With PBE, we obtain for WMo3N4 (space group P3m1) (P3m1 order with 6% unlike pairs) (remark: doubtful: it includes the strain energy of another functional's geometry) an energy relative to the P-3m1 ordering of -19.88 meV per atom.
Calculations on ZnMgO2 (space group P3m1, trigonal) with MACE-MPA-0 (machine-learned potential) yield an energy relative to the P-3m1 ordering of -0.394 meV per atom.
With PBE, we obtain for CrMo3N4 (space group P-6m2, hexagonal) (P3m1 ordering, 6% unlike pairs) (remark: doubtful: it includes the strain energy of another functional's geometry) an energy relative to the P-3m1 ordering of 1.280 meV per atom.
With LDA, we obtain for AlTaZrC (space group P63mc, hexagonal) (remark: doubtful) an energy relative to the P-3m1 ordering of -41.17 meV per atom.
Calculations on AlInCu2O4 (space group P-31m, trigonal) with revPBE+D3 (remark: doubtful: it includes the strain energy of another functional's geometry) yield an energy relative to the P-3m1 ordering of -61.50 meV per atom.
With PBE+U, we obtain for GaCu2ScO4 (space group P-31m, trigonal) (remark: doubtful: it includes the strain energy of another functional's geometry) an energy relative to the P-3m1 ordering of 10.83 meV per atom.
With HSE06, we obtain for MgCaCl4 (space group P2/m, monoclinic) (remark: doubtful: it includes the strain energy of another functional's geometry) an energy relative to the P-3m1 ordering of -16.77 meV per atom.
Calculations on Al2Zr4CO (space group P-31m, trigonal) with optB88-vdW (remark: doubtful: it includes the strain energy of another functional's geometry) yield an energy relative to the P-3m1 ordering of -40.34 meV per atom.